SrO-terminated tetragonal SrTiO3(001), initially clean, with 14.9 HCl nm⁻² adsorbed, 1.21 nm² cell
functional: r²SCAN+rVV10
remark: a lower structure may exist; a rebuilt layer, which a real surface needn't reach
initial mean Bader charge of surface Sr later bonded to 3 added Cl: 1.61 e
mean Bader charge of surface Sr bonded to 3 added Cl, after modification: 1.66 e
mean interatomic distance, prior to modification, along the Sr–O back bonds that stay intact, for surface Sr binding 3 added Cl: 2.668 Å
mean Sr–O back-bond length after modification, intact back bonds of surface Sr bonded to 3 added Cl: 2.776 Å

AlN(0001), with NH2 on three in four of the top Al atoms and NH3 on the rest, after adsorbing 8.0 HCl per nm², 1.00 nm² cell
functional: r²SCAN+rVV10
remark: the polar slab has an unscreened field
initial mean Bader charge of surface Al later bonded to 1 added Cl: 2.50 e
mean Bader charge of surface Al bonded to 1 added Cl, after modification: 2.49 e
mean interatomic distance, prior to modification, along the Al–N back bonds that stay intact, for surface Al binding 1 added Cl: 1.898 Å
mean Al–N back-bond length after modification, intact back bonds of surface Al bonded to 1 added Cl: 1.881 Å

initially clean β-Si3N4(10-10) surface after adsorption of 4.5 HBr molecules per nm², 1.32 nm² cell
functional: r²SCAN+rVV10
remark: a rebuilt layer, which a real surface needn't reach
initial mean Bader charge of surface Si later bonded to 1 added Br: 3.12 e
mean Bader charge of surface Si bonded to 1 added Br, after modification: 3.10 e
mean interatomic distance, prior to modification, along the Si–N back bonds that stay intact, for surface Si binding 1 added Br: 1.666 Å
mean Si–N back-bond length after modification, intact back bonds of surface Si bonded to 1 added Br: 1.722 Å

hydroxylated cubic bixbyite Y2O3(111) (initial bridging OH density 3.1 nm⁻²) at an adsorbed HCl coverage of 0.5 nm⁻², 1.94 nm² cell
functional: r²SCAN+rVV10
initial mean Bader charge of surface O later bonded to 1 added H: -1.46 e
mean Bader charge of surface O bonded to 1 added H, after modification: -1.36 e
mean interatomic distance, prior to modification, along the O–Y back bonds that stay intact, for surface O binding 1 added H: 2.211 Å
mean O–Y back-bond length after modification, intact back bonds of surface O bonded to 1 added H: 2.444 Å

reconstructed alpha-cristobalite SiO2(101) slab with NH2, 4.9 NH2 per nm² swapped for F, 1.63 nm² cell
functional: r²SCAN+rVV10
remark: a rebuilt layer, which a real surface needn't reach; the surface is metastable, as it has a lower form
initial mean Bader charge of surface Si later bonded to 1 added F: 3.34 e
mean Bader charge of surface Si bonded to 1 added F, after modification: 3.37 e
mean interatomic distance, prior to modification, along the Si–O back bonds that stay intact, for surface Si binding 1 added F: 1.619 Å
mean Si–O back-bond length after modification, intact back bonds of surface Si bonded to 1 added F: 1.608 Å

fluorinated anatase TiO2(101), with 5.2 terminal F and 5.2 bridging F per nm², after replacing 1.7 O per nm² by 2 F each, 1.16 nm² cell
functional: r²SCAN+rVV10
remark: a rebuilt layer, which a real surface needn't reach
initial mean Bader charge on lifted surface Ti with 2 bonds to added F: 2.42 e
mean Bader charge on the modified surface, lifted Ti bonded to 2 added F: 2.48 e
mean length of the intact back bonds to F before the modification (lifted surface Ti bonded to 2 F of the added atoms): 1.992 Å
mean length of the intact back bonds to F after the modification (lifted surface Ti bonded to 2 F of the added atoms): 2.052 Å

rearranged form of fluorinated α-Al2O3(1-102), with terminal F and bridging F, after replacing 1.6 O per nm² by 2 F each, 1.22 nm² cell
functional: r²SCAN+rVV10
remark: a rebuilt layer, which a real surface needn't reach
initial mean Bader charge on lifted surface Al with 2 bonds to added F: 2.62 e
mean Bader charge on the modified surface, lifted Al bonded to 2 added F: 2.62 e
mean length of the intact back bonds to F before the modification (lifted surface Al bonded to 2 F of the added atoms): 1.814 Å
mean length of the intact back bonds to F after the modification (lifted surface Al bonded to 2 F of the added atoms): 1.767 Å

initially bare rutile GeO2(110), after adsorbing 0.9 HBr per nm², 1.07 nm² cell
functional: r²SCAN+rVV10
remark: sensitive to the slab's thickness
initial mean Bader charge of surface O later bonded to 1 added H: -1.23 e
mean Bader charge of surface O bonded to 1 added H, after modification: -1.25 e
mean interatomic distance, prior to modification, along the O–Ge back bonds that stay intact, for surface O binding 1 added H: 1.787 Å
mean O–Ge back-bond length after modification, intact back bonds of surface O bonded to 1 added H: 1.925 Å

a rearranged form of bare monoclinic ZrO2(001), after replacing 5.6 O per nm² by 2 Br each, 1.07 nm² cell
functional: r²SCAN+rVV10
remark: a rebuilt layer, which a real surface needn't reach
initial mean Bader charge on lifted surface Zr with 6 bonds to added Br: 2.61 e
mean Bader charge on the modified surface, lifted Zr bonded to 6 added Br: 2.32 e
Zr–O bond length before modification, averaged over the intact back bonds of raised surface Zr bonded to 6 added Br: 2.022 Å
average length of the intact Zr–O back bonds after surface modification (lifted surface Zr bonded to 6 added Br): 2.057 Å

bare InP(110) following oxygen adsorption, 8.2 × 10¹⁴ cm⁻² O added, 1.47 nm² cell
functional: r²SCAN+rVV10
remark: a rebuilt layer, which a real surface needn't reach
initial mean Bader charge of surface P later bonded to 3 added O: -0.82 e
mean Bader charge of surface P bonded to 3 added O, after modification: 3.09 e